{"compound": "tetragonal Cr1 Pt5", "space_group": "#123", "method": "PBEsol+DMFT", "highest long-lived on-site d-electron moment in the paramagnetic (PM) phase [μB]": 2.892, "largest equal-time local magnetic moment of any d shell [μB]": 3.293}
{"compound": "BaLa2Co", "space_group": "R3m", "method": "PBEsol+DMFT", "highest long-lived on-site d-electron moment in the paramagnetic (PM) phase [μB]": 0.063, "largest equal-time local magnetic moment of any d shell [μB]": 1.384, "quasi-particle mass in units of the bare band mass": 1.028}
{"compound": "RhAl", "space_group": "R-3m", "method": "PBEsol+DMFT", "highest long-lived on-site d-electron moment in the paramagnetic (PM) phase [μB]": 0.028, "largest equal-time local magnetic moment of any d shell [μB]": 1.120, "quasi-particle mass in units of the bare band mass": 1.069}
{"compound": "cubic Ir1 Rh3", "space_group": "#221", "method": "PBEsol+DMFT", "highest long-lived on-site d-electron moment in the paramagnetic (PM) phase [μB]": 0.113, "largest equal-time local magnetic moment of any d shell [μB]": 1.309, "quasi-particle mass in units of the bare band mass": 1.146}
{"compound": "cubic Al3 Co4 Si4", "space_group": "#217", "method": "PBEsol+DMFT", "highest long-lived on-site d-electron moment in the paramagnetic (PM) phase [μB]": 0.085, "largest equal-time local magnetic moment of any d shell [μB]": 1.316, "quasi-particle mass in units of the bare band mass": 1.211}
{"compound": "2H-VTe₂", "space_group": "#194", "method": "PBEsol+DMFT", "highest long-lived on-site d-electron moment in the paramagnetic (PM) phase [μB]": 0.788, "largest equal-time local magnetic moment of any d shell [μB]": 2.011, "quasi-particle mass in units of the bare band mass": 1.815}
{"compound": "cubic Ag1 Mo6 Pt1", "space_group": "#200", "method": "PBEsol+DMFT", "highest long-lived on-site d-electron moment in the paramagnetic (PM) phase [μB]": 0.098, "largest equal-time local magnetic moment of any d shell [μB]": 1.776, "quasi-particle mass in units of the bare band mass": 1.114}
{"compound": "1T-NbSe2", "space_group": "P-3m1", "method": "PBEsol+DMFT", "highest long-lived on-site d-electron moment in the paramagnetic (PM) phase [μB]": 0.157, "largest equal-time local magnetic moment of any d shell [μB]": 1.714, "quasi-particle mass in units of the bare band mass": 1.133}
{"compound": "orthorhombic As1 La1 N1 Ni2", "space_group": "#63", "method": "PBEsol+DMFT", "highest long-lived on-site d-electron moment in the paramagnetic (PM) phase [μB]": 0.125, "largest equal-time local magnetic moment of any d shell [μB]": 1.057, "quasi-particle mass in units of the bare band mass": 1.417}
{"compound": "rhombohedral Pt1 Rh1", "space_group": "#166", "method": "PBEsol+DMFT", "highest long-lived on-site d-electron moment in the paramagnetic (PM) phase [μB]": 0.210, "largest equal-time local magnetic moment of any d shell [μB]": 1.303, "quasi-particle mass in units of the bare band mass": 1.155}
{"compound": "tetragonal In1 Ni1 Zr2", "space_group": "#123", "method": "PBEsol+DMFT", "highest long-lived on-site d-electron moment in the paramagnetic (PM) phase [μB]": 0.111, "largest equal-time local magnetic moment of any d shell [μB]": 1.048, "quasi-particle mass in units of the bare band mass": 1.092}
{"compound": "CaLuCo2Ge2", "space_group": "C2/m", "method": "PBEsol+DMFT", "highest long-lived on-site d-electron moment in the paramagnetic (PM) phase [μB]": 0.261, "largest equal-time local magnetic moment of any d shell [μB]": 1.442, "quasi-particle mass in units of the bare band mass": 1.397}
{"compound": "ilmenite-type LiNbO₃", "method": "PBEsol+DMFT", "highest long-lived on-site d-electron moment in the paramagnetic (PM) phase [μB]": 0.010, "largest equal-time local magnetic moment of any d shell [μB]": 1.366}
{"compound": "Fe5MoGe2", "space_group": "P-4m2", "method": "PBEsol+DMFT", "highest long-lived on-site d-electron moment in the paramagnetic (PM) phase [μB]": 1.748, "largest equal-time local magnetic moment of any d shell [μB]": 2.335}
{"compound": "rhombohedral O1 V1", "space_group": "#166", "method": "PBEsol+DMFT", "highest long-lived on-site d-electron moment in the paramagnetic (PM) phase [μB]": 0.515, "largest equal-time local magnetic moment of any d shell [μB]": 1.787, "quasi-particle mass in units of the bare band mass": 1.870}
{"compound": "V4SeS7", "space_group": "R3m", "method": "PBEsol+DMFT", "highest long-lived on-site d-electron moment in the paramagnetic (PM) phase [μB]": 0.478, "largest equal-time local magnetic moment of any d shell [μB]": 1.843, "quasi-particle mass in units of the bare band mass": 1.464}
{"compound": "trigonal C3 Hf1 Nb1 Ta1", "space_group": "#156", "system": "biaxially strained by -1.2% in the (11-20) plane", "method": "PBEsol+DMFT", "highest long-lived on-site d-electron moment in the paramagnetic (PM) phase [μB]": 0.044, "largest equal-time local magnetic moment of any d shell [μB]": 1.654, "quasi-particle mass in units of the bare band mass": 1.022}
{"compound": "rhombohedral O3 Sr1 Ti1", "space_group": "#148", "method": "PBEsol+DMFT", "highest long-lived on-site d-electron moment in the paramagnetic (PM) phase [μB]": 0.000, "largest equal-time local magnetic moment of any d shell [μB]": 1.164}
{"compound": "tetragonal N3 Ti2 Y1", "space_group": "#139", "system": "in the unit cell of YZr₂N₃", "method": "PBEsol+DMFT", "highest long-lived on-site d-electron moment in the paramagnetic (PM) phase [μB]": 0.147, "largest equal-time local magnetic moment of any d shell [μB]": 1.428, "quasi-particle mass in units of the bare band mass": 1.277}
{"compound": "VFePtPd", "space_group": "I-4m2", "method": "PBEsol+DMFT", "highest long-lived on-site d-electron moment in the paramagnetic (PM) phase [μB]": 2.176, "largest equal-time local magnetic moment of any d shell [μB]": 2.565}
{"compound": "rhombohedral C2 Mo3", "space_group": "#167", "method": "PBEsol+DMFT", "highest long-lived on-site d-electron moment in the paramagnetic (PM) phase [μB]": 0.114, "largest equal-time local magnetic moment of any d shell [μB]": 1.738, "quasi-particle mass in units of the bare band mass": 1.106}
{"compound": "tetragonal Ge2 Mo5 Ti1", "space_group": "#115", "method": "PBEsol+DMFT", "highest long-lived on-site d-electron moment in the paramagnetic (PM) phase [μB]": 0.051, "largest equal-time local magnetic moment of any d shell [μB]": 1.750, "quasi-particle mass in units of the bare band mass": 1.107}
{"compound": "L10 AgPd", "system": "(1+1) SL", "method": "PBEsol+DMFT", "highest long-lived on-site d-electron moment in the paramagnetic (PM) phase [μB]": 0.029, "largest equal-time local magnetic moment of any d shell [μB]": 0.574, "quasi-particle mass in units of the bare band mass": 1.046}
{"compound": "orthorhombic Ge6 Ta2 V1", "space_group": "#21", "method": "PBEsol+DMFT", "highest long-lived on-site d-electron moment in the paramagnetic (PM) phase [μB]": 0.336, "largest equal-time local magnetic moment of any d shell [μB]": 1.923, "quasi-particle mass in units of the bare band mass": 1.151}